{"compound": "gas-phase dissociation Rh(OMe)⁺ (rearranged) → Rh + OCH3⁺ (rearranged)", "method": "ωB97M-V//ωB97X-D3(BJ)", "remark": "not checked against measurements; a ground state's spin is unsure; an atom's spin-orbit lowering may be too small", "dissociation energy at 0 K [eV]": 2.83}
{"compound": "the gas-phase dissociation SrMe2⁺ → SrMe + CH3⁺", "method": "ωB97M-V//ωB97X-D3(BJ)", "remark": "not checked against measurements", "dissociation energy at 0 K [eV]": 5.16}
{"compound": "gas-phase dissociation GaMe2(AsH3)⁻ → GaMe(AsH3) + CH3⁻", "method": "ωB97M-V//ωB97X-D3(BJ)", "remark": "not checked against measurements", "dissociation energy at 0 K [eV]": 2.33}
{"compound": "the gas-phase dissociation W(CO)5⁻ → W(CO)4⁻ + CO", "method": "ωB97M-V//ωB97X-D3(BJ)", "remark": "not checked against measurements", "dissociation energy at 0 K [eV]": 2.04}
{"compound": "gas-phase dissociation Ir(Me-amd)(cod)⁺ → Ir(cod)⁺ + Me-amd", "system": "Me-amd: N,N'-dimethylacetamidinato, cod: 1,5-cyclooctadiene", "method": "ωB97M-V//ωB97X-D3(BJ)", "remark": "not checked against measurements", "dissociation energy at 0 K [eV]": 4.30}
{"compound": "reaction SiO⁺(g) → Si⁺(g) + O(g)", "method": "ωB97M-V//ωB97X-D3(BJ)", "remark": "not checked against measurements", "dissociation energy at 0 K [eV]": 4.65}
{"compound": "gas-phase dissociation Rh(acac)(C4H6)⁺ → Rh(acac)⁺ + 1,3-C4H6", "system": "acac: acetylacetonato, ligand: butadiene", "method": "ωB97M-V//ωB97X-D3(BJ)", "remark": "not checked against measurements", "dissociation energy at 0 K [eV]": 2.68}
{"compound": "unimolecular decomposition of the isolated Re(OH)3 cation to Re(OH)2 + OH⁺", "method": "ωB97M-V//ωB97X-D3(BJ)", "remark": "not checked against measurements; includes a large, rough spin-orbit shift; a ground state's spin is unsure", "dissociation energy at 0 K [eV]": 9.37}
{"compound": "gas-phase dissociation Si2Cl6⁻ → SiCl3⁻ + SiCl3", "method": "ωB97M-V//ωB97X-D3(BJ)", "remark": "not checked against measurements", "dissociation energy at 0 K [eV]": 1.54}
{"compound": "gas-phase dissociation InMe2(acac)⁺ → InMe(acac)⁺ + CH3", "system": "acac: acetylacetonato", "method": "ωB97M-V//ωB97X-D3(BJ)", "remark": "not checked against measurements", "dissociation energy at 0 K [eV]": 0.73}
{"compound": "gas-phase dissociation RuMeF⁺ → RuF + CH3⁺", "method": "ωB97M-V//ωB97X-D3(BJ)", "remark": "not checked against measurements; unsure, as CCSD(T) disagrees", "dissociation energy at 0 K [eV]": 3.66}
{"compound": "gas-phase fragmentation of AlH2(NiPr2)⁺ to H⁺ and neutral AlH(NiPr2)", "method": "ωB97M-V//ωB97X-D3(BJ)", "remark": "not checked against measurements", "dissociation energy at 0 K [eV]": 9.60}
{"compound": "the gas-phase dissociation SnFBr3⁻ → SnBr3 + F⁻", "method": "ωB97M-V//ωB97X-D3(BJ)", "remark": "not checked against measurements", "dissociation energy at 0 K [eV]": 3.82}
{"compound": "anion dissociation (ZrI2⁻ → ZrI + I⁻, gas phase)", "method": "ωB97M-V//ωB97X-D3(BJ)", "remark": "not checked against measurements; a ground state's spin is unsure", "dissociation energy at 0 K [eV]": 2.63}
{"compound": "gas-phase dissociation Ni(EtCp)⁻ → Ni⁻ + EtCp", "method": "ωB97M-V//ωB97X-D3(BJ)", "remark": "not checked against measurements; a ground state's spin is unsure", "dissociation energy at 0 K [eV]": 2.33}
{"compound": "the gas-phase dissociation Sn(NEtMe)⁻ → Sn⁻ + NEtMe", "method": "ωB97M-V//ωB97X-D3(BJ)", "remark": "not checked against measurements", "dissociation energy at 0 K [eV]": 1.96}